With GGA-PBEsol, we obtain for atomic boron adsorbed on the (0001) surface of Ru (P6$_{3}$/mmc) (unreconstructed, with the B step (close-packed, with a triangular microfacet), on the vicinal (01-19) surface with terraces 10.5 Å wide on average, between A and B steps in turn, one B per 8.1 Å of step) (remark: the same calculation in r2SCAN+rVV10 missed its lab check) an energy gain on moving from the preferred terrace site to the preferred step site (positive if more stable at the step) of 0.30 eV, a shift in step-edge energy per unit length for terrace-to-step transfer of boron of -37 meV/Å, a log₁₀(θ$_{step}$/θ$_{terrace}$) for the most favorable step and terrace sites in the dilute Boltzmann limit at 25 °C of 5.0, a log₁₀(θ$_{step}$/θ$_{terrace}$) for the most favorable step and terrace sites in the dilute Boltzmann limit at 200 °C of 3.2 and a log₁₀(θ$_{step}$/θ$_{terrace}$) for the most favorable step and terrace sites in the dilute Boltzmann limit at 400 °C of 2.2.
Calculations on the solute Ge on the (111) surface of Cu (Fm-3m) (unreconstructed, with the A step (close-packed, with a square microfacet), on the vicinal (557) surface with terraces 12.4 Å wide, one Ge per 7.6 Å of step) with GGA-PBEsol (remark: the same calculation in r2SCAN+rVV10 missed its lab check; sensitive to the k-mesh) yield an energy gain on moving from the preferred terrace site to the preferred step site (positive if more stable at the step) of 0.13 eV, a shift in step-edge energy per unit length for terrace-to-step transfer of germanium of -17 meV/Å, a log₁₀(θ$_{step}$/θ$_{terrace}$) for the most favorable step and terrace sites in the dilute Boltzmann limit at 25 °C of 2.2, a log₁₀(θ$_{step}$/θ$_{terrace}$) for the most favorable step and terrace sites in the dilute Boltzmann limit at 200 °C of 1.4 and a log₁₀(θ$_{step}$/θ$_{terrace}$) for the most favorable step and terrace sites in the dilute Boltzmann limit at 400 °C of 1.0.
With GGA-PBEsol, we obtain for adsorbed atomic C on the (111) surface of Co (Fm-3m) (unreconstructed, with the B step (close-packed, with a triangular microfacet), on the vicinal (332) surface with terraces 11.3 Å wide, one C per 7.3 Å of step) (remark: the same calculation in r2SCAN+rVV10 missed its lab check) an energy gain on moving from the preferred terrace site to the preferred step site (positive if more stable at the step) of 0.50 eV, a shift in step-edge energy per unit length for terrace-to-step transfer of carbon of -69 meV/Å, a log₁₀(θ$_{step}$/θ$_{terrace}$) for the most favorable step and terrace sites in the dilute Boltzmann limit at 25 °C of 8.5, a log₁₀(θ$_{step}$/θ$_{terrace}$) for the most favorable step and terrace sites in the dilute Boltzmann limit at 200 °C of 5.4 and a log₁₀(θ$_{step}$/θ$_{terrace}$) for the most favorable step and terrace sites in the dilute Boltzmann limit at 400 °C of 3.8.